{"compound": "ZrGa₂(010) surface", "space_group": "Cmmm", "system": "13.0 Å thin film", "method": "DFT-LDA", "remark": "doubtful: it includes the strain energy of another functional's geometry", "surface energy [J m-2]": 1.5}
{"compound": "CsCl-type TiZn(110) surface", "system": "11.0 Å thin film", "method": "SevenNet-l3i5 (machine-learned potential)", "surface energy [J m-2]": 1.4}
{"compound": "tungsten mononitride (WN)", "space_group": "P6₃mc", "system": "(101̄0) surface, 10.0 Å thin film", "method": "DFT (PBE)", "remark": "doubtful: it includes the strain energy of another functional's geometry", "surface energy [J m-2]": 1.0}
{"compound": "MgZn₃O₄(112̄0) surface", "space_group": "R3m", "system": "6.4 Å thin film", "method": "DFT (PBE)", "remark": "doubtful: it includes the strain energy of another functional's geometry", "surface energy [J m-2]": 1.0}
{"compound": "tin antimonide (SnSb)", "space_group": "I4̄m2", "system": "(100) surface, 12.1 Å thin film", "method": "PET-OMat-S (machine-learned potential)", "surface energy [J m-2]": 0.2}
{"compound": "HfPtSi2", "space_group": "Pmn21", "system": "(010) surface, 5.7 Å film", "method": "DFT (PBEsol)", "surface energy [J m-2]": 1.7}
{"compound": "MgCdSSe(112̄0) surface", "space_group": "R3m", "system": "4.2 Å thin film", "method": "DFT (PBEsol)", "surface energy [J m-2]": 0.4}
{"compound": "Ti₄CS(100) surface", "space_group": "I4̄m2", "system": "8.9 Å thin film", "method": "DFT (PBEsol)", "remark": "doubtful: it includes the strain energy of another functional's geometry", "surface energy [J m-2]": 1.3}
{"compound": "wurtzite cadmium oxide(101̄0) surface", "system": "15.7 Å thin film", "method": "MACE-MPA-0+D3(BJ) (machine-learned potential)", "surface energy [J m-2]": 0.9, "measured": "CdO (Fm-3m): mean surface energy = 0.5 J/m² (rough surface enthalpy from heat of dissolution of powder, heat of solution calorimetry)"}
{"compound": "FeB-type lanthanum monosilicide(010) surface", "system": "4.0 Å thin film", "method": "r2SCAN meta-GGA", "remark": "doubtful: it includes the strain energy of another functional's geometry", "surface energy [J m-2]": 0.9}
{"compound": "CaCdF4", "space_group": "R-3m", "system": "(11-20) surface, 3.8 Å film", "method": "DFT (PBEsol)", "surface energy [J m-2]": 0.5}
{"compound": "Ti₂Sn(112̄0) surface", "space_group": "P6₃/mmc", "system": "4.7 Å thin film", "method": "DFT-LDA", "remark": "doubtful: it includes the strain energy of another functional's geometry", "surface energy [J m-2]": 1.6}
{"compound": "germanium dioxide (GeO₂)", "space_group": "I4₁/amd", "system": "(001) surface, 13.7 Å thin film", "method": "PET-OMat-S (machine-learned potential)", "surface energy [J m-2]": 1.7}
{"compound": "GeSiN2O", "space_group": "Cm", "system": "(010) surface, 4.5 Å film", "method": "SevenNet-l3i5+D3(BJ) (machine-learned potential)", "surface energy [J m-2]": 2.3}
{"compound": "pyrite-type SiP2", "space_group": "Pa-3", "system": "(001) surface, 11.4 Å film", "method": "optB88-vdW", "remark": "doubtful: it includes the strain energy of another functional's geometry", "surface energy [J m-2]": 0.7}
{"compound": "β-molybdenum disilicide(0001) surface", "system": "6.6 Å thin film", "method": "PET-OMAD-S (machine-learned potential)", "surface energy [J m-2]": 2.0}
{"compound": "nickel disilicide (NiSi₂)", "space_group": "Fm3̄m", "system": "(111) surface, 15.6 Å thin film", "method": "DFT (PBE)", "remark": "doubtful: it includes the strain energy of another functional's geometry", "surface energy [J m-2]": 1.1}
{"compound": "PtNiGeSi(110) surface", "space_group": "Pmc2₁", "system": "9.1 Å thin film", "method": "DFT-LDA", "surface energy [J m-2]": 1.6}
{"compound": "B2 cobalt aluminide(110) surface", "space_group": "Pm3̄m", "system": "12.0 Å thin film", "method": "DFT-LDA", "remark": "doubtful: it includes the strain energy of another functional's geometry", "surface energy [J m-2]": 2.5}
{"compound": "TiNiSi", "space_group": "F-43m", "system": "(110) surface, 9.9 Å film", "method": "r2SCAN meta-GGA", "remark": "doubtful: it includes the strain energy of another functional's geometry", "surface energy [J m-2]": 2.6}
{"compound": "CoRhAl₂(110) surface", "space_group": "P4/mmm", "system": "4.2 Å thin film", "method": "SevenNet-0 (machine-learned potential)", "surface energy [J m-2]": 2.1}
{"compound": "rutile-type silica(001) surface", "system": "4.0 Å thin film", "method": "r2SCAN meta-GGA", "surface energy [J m-2]": 3.2, "measured": "SiO2 (phase not stated): mean surface energy = 0.3 J/m²"}
{"compound": "WMo₃N₄(112̄0) surface", "space_group": "P6̄m2", "system": "7.1 Å thin film", "method": "DFT (PBEsol)", "surface energy [J m-2]": 2.8}
{"compound": "TiPdSi₂(010) surface", "space_group": "Pmn2₁", "system": "11.4 Å thin film", "method": "PBE+rVV10L", "remark": "doubtful: it includes the strain energy of another functional's geometry", "surface energy [J m-2]": 1.1}
{"compound": "ZrTiGeSi₃(100) surface", "space_group": "C2", "system": "8.7 Å thin film", "method": "PET-MAD-S 1.6 (machine-learned potential)", "surface energy [J m-2]": 1.5}
{"compound": "Ti₃Cu₂Al(010) surface", "space_group": "Pmmn", "system": "12.5 Å thin film", "method": "r2SCAN meta-GGA", "remark": "doubtful: it includes the strain energy of another functional's geometry", "surface energy [J m-2]": 2.2}
{"compound": "RbLiO", "space_group": "P63/mmc", "system": "(11-20) surface, 3.4 Å film", "method": "DFT-LDA", "surface energy [J m-2]": 0.3}
{"compound": "GeSnO₄(100) surface", "space_group": "Cmmm", "system": "9.8 Å thin film", "method": "DFT (PBEsol)", "remark": "doubtful: it includes the strain energy of another functional's geometry", "surface energy [J m-2]": 1.2}
{"compound": "TaNiAl₂(100) surface", "space_group": "I4̄m2", "system": "5.7 Å thin film", "method": "PET-OMat-S (machine-learned potential)", "surface energy [J m-2]": 1.9}
{"compound": "titanium monoselenide (TiSe)", "space_group": "Pnma", "system": "(100) surface, 16.0 Å thin film", "method": "DFT (PBEsol)", "remark": "doubtful: the cells may differ in a second way, such as a distortion that only some of them made, so their differences needn't come from the stated change", "surface energy [J m-2]": 1.7}
{"compound": "WCrGe₂Si₂(010) surface", "space_group": "Amm2", "system": "9.1 Å thin film", "method": "DFT (PBEsol)", "remark": "doubtful: it includes the strain energy of another functional's geometry", "surface energy [J m-2]": 2.1}
{"compound": "bcc tungsten(110) surface", "system": "8.9 Å thin film", "method": "DFT (PBEsol)", "surface energy [J m-2]": 3.6, "measured": "W (Im-3m): mean surface energy = 2.8 J/m² (crystal-vapor)"}